Simulation summary

At the GGA-PBEsol level, hexagonal Y2Co3Ge (P63/mmc) (remark: without LO-TO splitting) shows an ω_max(Γ) of 239 cm-1.
According to GGA-PBEsol, orthorhombic CoPt3Ni3 (Imm2) has an enthalpy of formation of -0.04 eV per atom.
At the GGA-PBEsol level, SrCaSnO4 (Cmcm) shows a V/N of 14.3 Å3/atom.
According to LDA, rhombohedral Cd4ZnSeTe4 (R3m) (remark: doubtful: it includes the strain energy of another functional's geometry) has an enthalpy of formation of -0.31 eV per atom.